First-principles data

hybrid DFT (HSE06) gives SnRu4Zr2Ge (R-3m, no. 166) a calculated energy gap of 0.52 eV. DFT (r2SCAN) predicts that Ti2Nb3W5Si8N22 (P-6m2) has an E_form of -1.17 eV atom⁻¹. HSE06 with spin-orbit coupling where it matters, at 300 K gives CdGe2I6 (R-3) (carriers: holes) a valence-band DOS effective mass md* from HSE06 of 6.04 m₀. DFT (PBEsol) gives Cs2Te2Se (Cc, no. 9) a shear modulus G of 8 GPa and an E of 21 GPa. r2SCAN+rVV10 gives Si3As4O12 (C2, no. 5) a crystallographic density Dx of 3.50 g/cm^3, a formation energy with respect to competing phases of 29 meV atom⁻¹ and an E_coh per atom of 5.28 eV atom⁻¹. DFT (r2SCAN) predicts that MoTi3C4 (P63/mmc, no. 194) has a volume of 10.1 Å³/atom. DFT (r2SCAN) predicts that Lu2IBr5 (Fdd2, no. 43) has a magnetic moment of 0.00 μ_B/atom. r2SCAN+rVV10 predicts that BiTlPo2 (R-3m, no. 166) has a magnetic moment of 0.00 μ_B/atom. perturbation theory (r2SCAN) gives CuPt-type GaInP2 an ε∞ (AMSET input) of 9.7. DFT (r2SCAN) predicts that LiNaKAs (P21/m, no. 11) has a shear modulus G of 8 GPa and an E of 21 GPa. perturbation theory (r2SCAN) predicts that MoW3Hg2Se6S2 (R-3m, no. 166) has an ε∞ (AMSET input) of 13.0. QSGW with the vertex predicts that InAsSe3 (P3m1, no. 156) has an Eg (QSGW with vertex corrections) of 0.99 eV and an Eg^dir (QSGW + vertex) of 1.26 eV.